Computed values

Within transition-state theory on rev-vdW-DF2//r2SCAN+rVV10, tetrakis(dimethylamido)hafnium adsorbed on a full inhibitor layer of p-toluidine (bound by toluidine + OH* → C7H8N* + H2O; 4.2 per nm²) on amorphous HfO2 surface bearing 6.7 OH groups per nm² (lateral cell area 1.19 nm², under 10 Pa of gas) (remark: not checked against measurements; one patch of a glass that a learned potential made; with estimated vibrations) is found to have a log10 of the equilibrium fractional coverage by the intact molecule, ignoring reactions (250 °C) of -10.4.
Within transition-state theory on r2SCAN+rVV10, RuO4 adsorbed on Cu(100) (clean surface) (lateral cell area 1.01 nm², under 10 Pa of gas) is found to have a log10 of the equilibrium fractional coverage by the intact molecule, ignoring reactions (250 °C) of 0.0.
Mo(CO)6 adsorbed on a full inhibitor layer of butylamine (bound by BuNH2 → C4H10N* + ½ H2; 5.6 per nm²), less one molecule per cell, on bare TiN(100) slab (lateral cell area 1.78 nm², under 10 Pa of gas) was studied in transition-state theory on r2SCAN+rVV10 (remark: not checked against measurements; the adsorbed precursor has a lower state, perhaps behind a barrier; with estimated vibrations), where its log10 of the equilibrium fractional coverage by the intact molecule, ignoring reactions (250 °C) equals -10.1.
Within transition-state theory on optB88-vdW//r2SCAN+rVV10, bis(ethylcyclopentadienyl)ruthenium adsorbed on a full inhibitor layer of aniline (bound by aniline → C6H6N* + ½ H2; 3.0 per nm²) on bare Rh(111) (0.99 nm² cell, gas at 10 Pa) (remark: not checked against measurements; crowded by its periodic images; its electronic state is in doubt; r2SCAN+rVV10's magnetism here may be an artefact; with estimated vibrations) is found to have a log10 of the equilibrium fractional coverage by the intact molecule, ignoring reactions (250 °C) of -1.4.
WF6 adsorbed on a full inhibitor layer of acetylacetone (enol) (bound by Hacac → C5H7O2* + ½ H2; 2.7 per nm²) on W(110) (clean surface) (lateral cell area 1.48 nm², under 10 Pa of gas) was studied in transition-state theory on r2SCAN+rVV10 (remark: not checked against measurements; the adsorbed precursor is ionized, so this holds only at about one per cell; with estimated vibrations), where its log10 of the equilibrium fractional coverage by the intact molecule, ignoring reactions (400 °C) equals -6.7.
Within transition-state theory on r2SCAN+rVV10, bis(ethylcyclopentadienyl)ruthenium adsorbed on a full inhibitor layer of (dimethylamino)trimethylsilane (bound by SiMe3(NMe2) + H* → SiC3H9* + C2H7N; 2.5 per nm²) on amorphous Si2N2O (1.7 NH2/nm², 3.4 OH/nm², 3.4 NH/nm²) (lateral cell area 1.18 nm², under 10 Pa of gas) (remark: not checked against measurements; one patch of a glass that a learned potential made; the slab has a lower form; with estimated vibrations) is found to have a log10 of the equilibrium fractional coverage by the intact molecule, ignoring reactions (250 °C) of -8.7.
Within transition-state theory on r2SCAN+rVV10, (cyclopentadienyl)tris(dimethylamido)hafnium adsorbed on a full inhibitor layer of octylphosphonic acid (bound by OctPO3H2 + OH* → PC8H18O3* + H2O; 4.1 per nm²) on amorphous SiO2 surface bearing 4.1 OH groups per nm² (lateral cell area 1.45 nm², under 10 Pa of gas) (remark: not checked against measurements; one patch of a glass that a learned potential made; the slab has a lower form; with estimated vibrations) is found to have a log10 of the equilibrium fractional coverage by the intact molecule, ignoring reactions (250 °C) of -9.5.
Within transition-state theory on optB88-vdW//r2SCAN+rVV10, tris(dimethylamino)silane adsorbed on a full inhibitor layer of butanethiol (bound by BuSH → C4H9S* + ½ H2; 5.7 per nm²), less one molecule per cell, on Ru(0001) (clean surface) (lateral cell area 1.57 nm², under 10 Pa of gas) (remark: not checked against measurements; with estimated vibrations) is found to have a log10 of the equilibrium fractional coverage by the intact molecule, ignoring reactions (250 °C) of -7.3.
Within transition-state theory on rev-vdW-DF2//r2SCAN+rVV10, bis(ethylcyclopentadienyl)ruthenium adsorbed on a full inhibitor layer of acetic acid (bound by AcOH + OH* → C2H3O2* + H2O; 4.1 per nm²), less one molecule per cell, on amorphous MoO3 with an OH density of 4.1 nm⁻², as a model of native Mo oxide (lateral cell area 1.46 nm², under 10 Pa of gas) (remark: not checked against measurements; a structure isn't fully relaxed; one patch of a glass that a learned potential made; the reference layer relaxed to a lower form; with estimated vibrations) is found to have a log10 of the equilibrium fractional coverage by the intact molecule, ignoring reactions (250 °C) of -8.8.
Within transition-state theory on r2SCAN+rVV10, bis(ethylcyclopentadienyl)ruthenium adsorbed on a full inhibitor layer of aniline (bound by aniline + OH* → C6H6N* + H2O; 4.3 per nm²) on amorphous InGaZnO4 surface bearing 6.9 OH groups per nm² (lateral cell area 1.16 nm², under 10 Pa of gas) (remark: not checked against measurements; one patch of a glass that a learned potential made; the slab has a lower form; with estimated vibrations) is found to have a log10 of the equilibrium fractional coverage by the intact molecule, ignoring reactions (250 °C) of -7.8.
GaCl3 adsorbed on a full inhibitor layer of aniline (bound by aniline + OH* → C6H6N* + H2O; 4.5 per nm²), less one molecule per cell, on amorphous Al2O3 surface bearing 7.2 OH groups per nm² (lateral cell area 1.11 nm², under 10 Pa of gas) was studied in transition-state theory on HSE06-D3(BJ)//r2SCAN+rVV10 (remark: not checked against measurements; it binds more strongly between the inhibitors; one patch of a glass that a learned potential made; rates may be too high at low temperature; the slab has a lower form; with estimated vibrations), where its log10 of the equilibrium fractional coverage by the intact molecule, ignoring reactions (250 °C) equals -2.2.
Within transition-state theory on rev-vdW-DF2//r2SCAN+rVV10, tetrakis(ethylmethylamido)hafnium adsorbed on F/NH-terminated amorphous Si3N4 (4.3 F nm⁻², 4.3 NH nm⁻²) (lateral cell area 1.16 nm², under 10 Pa of gas) (remark: not checked against measurements; crowded by its periodic images; one patch of a glass that a learned potential made; the slab has a lower form) is found to have a log10 of the equilibrium fractional coverage by the intact molecule, ignoring reactions (250 °C) of -8.5.
MoO2Cl2 adsorbed on a full inhibitor layer of pyridine (bound by pyridine → C5H4N* + ½ H2; 4.2 per nm²) on Pt(111) (clean surface) (lateral cell area 1.67 nm², under 10 Pa of gas) was studied in transition-state theory on optB88-vdW//r2SCAN+rVV10 (remark: not checked against measurements; the adsorbed precursor is ionized, so this holds only at about one per cell; with estimated vibrations), where its log10 of the equilibrium fractional coverage by the intact molecule, ignoring reactions (400 °C) equals -5.5.
Bis(ethylcyclopentadienyl)ruthenium adsorbed on Co(0001) precovered with one monolayer of H in threefold fcc hollows (lateral cell area 0.84 nm², under 10 Pa of gas) was studied in transition-state theory on optB88-vdW//r2SCAN+rVV10 (remark: not checked against measurements; another reaction may be faster; crowded by its periodic images), where its log10 of the equilibrium fractional coverage by the intact molecule, ignoring reactions (250 °C) equals -2.4.
MoCl5 adsorbed on a full inhibitor layer of ethanol (bound by EtOH + OH* → C2H5O* + H2O; 3.4 per nm²) on a-WO3 surface (4.1 OH nm⁻²) representing the native oxide of tungsten (lateral cell area 1.46 nm², under 10 Pa of gas) was studied in transition-state theory on HSE06-D3(BJ)//r2SCAN+rVV10 (remark: not checked against measurements; one patch of a glass that a learned potential made; with estimated vibrations), where its log10 of the equilibrium fractional coverage by the intact molecule, ignoring reactions (400 °C) equals -5.6.
Within transition-state theory on optB88-vdW//r2SCAN+rVV10, TiCl4 adsorbed on a full inhibitor layer of acetylacetone (enol) (bound by Hacac + OH* → C5H7O2* + H2O; 2.0 per nm²) on amorphous TiO2 surface bearing 4.1 OH groups per nm² (lateral cell area 1.46 nm², under 10 Pa of gas) (remark: not checked against measurements; one patch of a glass that a learned potential made; with estimated vibrations) is found to have a log10 of the equilibrium fractional coverage by the intact molecule, ignoring reactions (250 °C) of -1.7.